[TM] tetragonal Ca2Ir2AlSi (space group No. 99) (remark: doubtful: it includes the strain energy of another functional's geometry): energy of formation = -0.68 eV/atom
[MACE-MPA-0 (machine-learned potential)] tetragonal ordered Ga0.2Al0.8As (space group No. 82) (remark: without LO-TO splitting): top optical phonon = 330 cm-1
[PBEsol] BeZn3Te4 (space group P-43m), -0.75% biaxial strain in the (111) plane (remark: without LO-TO splitting): top optical phonon = 439 cm-1
[PBEsol] tetragonal CaZr2Ir2 (space group No. 139): bulk modulus = 127 GPa
[PET-OMat-S (machine-learned potential)] trigonal Ca2YS3 (space group No. 164): volume = 22.4 Å³/atom
[vdW-DF-C09] orthorhombic Sc2Se2Te (space group No. 71): volume = 26.0 Å³/atom
[r²SCAN+D4] trigonal Mg2SeBr2 (space group No. 164): volume = 24.2 Å³/atom
[GFN1-xTB (tight binding)] SnSiGe2 (space group P3m1), +3% uniaxial strain along [1-100]: energy relative to the unstrained cell = 5.056 meV/atom, uniaxial stress, positive in tension = 2.195 GPa
[HSE06] orthorhombic BaPd2Pt2Ag (space group No. 44): calculated band gap = 0.00 eV
[LDA] HfSn2SSe5 (space group P3m1) (remark: doubtful: the gap is so narrow that the bands may be inverted): hole mass (harmonic mean over directions) = 0.240 m_e
[PET-OMAD-S (machine-learned potential)] tetragonal ordered Cd0.5Hg0.5Se (space group No. 122): mean lattice thermal conductivity at 300 K = 1.057 W/(m K), lattice thermal conductivity across the c axis at 300 K = 1.064 W/(m K), lattice thermal conductivity along the c axis at 300 K = 1.042 W/(m K), mean lattice thermal conductivity at 300 K with a single isotope of each element = 1.060 W/(m K)
[PET-OMAD-S (machine-learned potential)] monoclinic ZrNbVN3 (space group No. 8): lowest optical phonon at the zone centre (negative if imaginary) = 202.8 cm⁻¹
[r²SCAN] monoclinic ordered Zn0.5Cd0.5S0.5Se0.5 (space group No. 8), at 1 GPa: longest distance from Se to its first shell of neighbours = 2.643 Å, change in volume = -1.530 %
[PET-OMAD-S (machine-learned potential)] monoclinic Ti2TaW5 (space group No. 12), under biaxial strain of +4.5% in the (001) plane (remark: without LO-TO splitting): top optical phonon = 295 cm-1
[r²SCAN] orthorhombic Ba4SbI4Cl (space group No. 71): long-wavelength refractive index (mean over directions) = 2.042
[r²SCAN] Mg2HfO4 (space group Fd-3m), at 16 GPa: lowest optical phonon at the zone centre (negative if imaginary) = 136.9 cm⁻¹, mean lattice thermal conductivity at 300 K = 24.29 W/(m K), mean lattice thermal conductivity at 300 K with a single isotope of each element = 24.82 W/(m K)
[r²SCAN] Cd2Ni3Si (space group R-3m) (remark: without LO-TO splitting): top optical phonon = 389 cm-1
[LDA] orthorhombic Sc3GeSe2 (space group No. 71): calculated band gap = 0.00 eV
[r²SCAN+rVV10] cubic Cu3Si (space group No. 221): density of states within about 0.2 eV of the Fermi level = 0.268 states/eV per atom, mean Fermi velocity = 10.21 10⁵ m/s, Drude plasma energy (mean over directions) = 8.251 eV, resistivity times mean free path, ρλ (mean over directions) = 7.821 10⁻¹⁶ Ω m²
[r²SCAN] monoclinic Nb4Au (space group No. 12): calculated band gap = 0.00 eV
[HSE06] ZrTaFe2 (space group P4/mmm), on the lattice of ZrTaRu2: calculated band gap = 0.00 eV
[vdW-DF-C09] monoclinic RbLiCdO2 (space group No. 12): mean electron mass = 0.33 m_e
[MACE-MPA-0 (machine-learned potential)] orthorhombic RuAuO3 (space group No. 47) (remark: doubtful: it relaxed to a cell whose proportions differ from the given one's by over 8%): lowest optical phonon at the zone centre (negative if imaginary) = 95.69 cm⁻¹
[r²SCAN] hexagonal PtAg (space group No. 187): density = 15.65 g/cm³, mean distance to the nearest neighbour = 2.785 Å, lattice constant a = 2.785 Å, lattice constant c = 4.785 Å, mean distance from the Pt site to its 12 nearest neighbours = 2.834 Å